When a Ti_{In} center in Cu2TlInS4 (space group #82) (sublattice concentration 1/4) is calculated with HSE06, the calculated largest eigenvalue gap in the neighborhood of the Fermi level is 0.619 eV and the calculated gap between the highest occupied and lowest unoccupied levels is 0.000 eV.

We ran PBEsol on Sc4PAsBi2 (space group #10) and found that its electronic density of states near the Fermi level (within about 0.4 eV) is 0.397 states/eV per atom.

We ran r2SCAN+D3(BJ) on a neutral O_{i} center in In2Ga2S3Se (space group #160) (32-atom simulation cell, with respect to the elemental phases) and found that its defect formation energy is -0.09 eV.

When a neutral V_{Pd} center (site 3 of 3) in La2Pd4CuGa3 (space group #115) (30-atom simulation cell, with respect to the elemental phases) is calculated with r2SCAN+D3(BJ)+SOC (remark: doubtful: it includes the strain energy of another functional's geometry), the defect formation energy is 1.65 eV.

We ran r²SCAN on ScZrIn (space group #194) and found that its lattice constant a is 5.036 Å and its lattice parameter c is 6.159 Å.

When TaV2Pt (space group #40) is calculated with r²SCAN, the atomic volume is 15.0 Å3/atom.

When Al substituting for Ge in BaZrGeO5 (space group C2/c) (1 in 4) is calculated with r2SCAN+rVV10, the ΔE_sub is -1.06 eV.

When a two-dimensional structure of Pt3NiO8 (space group #166) (2 ML) is calculated with PBEsol, the CBM depth below vacuum is 6.54 eV.